Simulation summary

Q: What does LDA give for MgYPd [P-62m, no. 189]?
A: The DOS within ~0.4 eV of EF is 0.755 states/eV per atom.

Q: What does GGA-PBEsol give for Ta_{V} in ordered TiVGe0.5Si0.5 [P4mm, no. 99] (1 in 8)?
A: The DOS within ~0.4 eV of EF is 0.584 states/eV per atom.